Calculated properties

r2SCAN run on Cl diffusion along the coincidence interface of Mo(110) with bcc Ta(110), 9:8 surface unit cells, twist angle 19.5°, in-plane strain in Ta of 1.1% and 1.1% (remark: this method missed its lab check; an idealized interface; metastable, as the host can rebuild around the defect; the defect probably lies lower away from the interface; an atom of the conductor has entered the other material) finished: energy of the Cl interstitial or interstitialcy above the most stable state of Cl there = 3.14 eV